First-principles data

With DFT (PBEsol), we obtain for C2PtRb2 (P-3m1) (remark: doubtful: it includes the strain energy of another functional's geometry) an energy of formation of -0.02 eV/atom.
With PET-OMAD-S (machine-learned potential), we obtain for MgCuSn (F-43m) an energy of formation of -0.20 eV/atom.
Calculations on In2Ga3As5 (C2) with PBE+D3 (remark: doubtful: it includes the strain energy of another functional's geometry) yield an energy of formation of -0.31 eV/atom.
Calculations on B12CrMo2 (Immm) with DFT (PBEsol) yield an energy of formation of -0.24 eV/atom.
With DFT (LDA), we obtain for SSe2Zn3 (Cmc2_1) (remark: doubtful: it includes the strain energy of another functional's geometry) an energy of formation of -0.72 eV/atom.
Calculations on 1T-Se2Ti with rev-vdW-DF2 yield an energy of formation of -1.15 eV/atom.
Calculations on N3TiVZr (P3m1) with PET-OMat-S (machine-learned potential) yield an energy of formation of -1.49 eV/atom.
Calculations on ordered Si1.5Ge0.5C (C2) with PET-OMat-S (machine-learned potential) yield an energy of formation of 0.20 eV/atom.
Calculations on Hf4IrSi8TiZr2 (Pm) with optB88-vdW (remark: doubtful: it includes the strain energy of another functional's geometry) yield an energy of formation of -0.65 eV/atom.
With DFT (PBEsol), we obtain for AgBiS (Pnma) (remark: doubtful: it includes the strain energy of another functional's geometry) an energy of formation of -0.02 eV/atom.
Calculations on Au3S2Se4Y3 (R3) with WC yield an energy of formation of -1.06 eV/atom.
Calculations on N3Nb2Ta (Cm) with DFT (PBE) (remark: doubtful: it includes the strain energy of another functional's geometry) yield an energy of formation of -1.25 eV/atom.
In the lab, AsGa (F-43m) shows a formation enthalpy of -71 kJ/mol (298 K). With SCAN, we obtain for AsGa (remark: doubtful: it includes the strain energy of another functional's geometry) an energy of formation of -0.37 eV/atom.
With SevenNet-l3i5 (machine-learned potential), we obtain for a sheet of Bi3SbSe6 an energy of formation of -0.36 eV/atom.
Calculations on ordered NiGe0.5Si0.5 (Pmc2_1) with DFT (LDA) (remark: doubtful: it includes the strain energy of another functional's geometry) yield an energy of formation of -0.40 eV/atom.
Calculations on Cd2MgO6Zn3 (Pmmm) with DFT (PBEsol) yield an energy of formation of -1.44 eV/atom.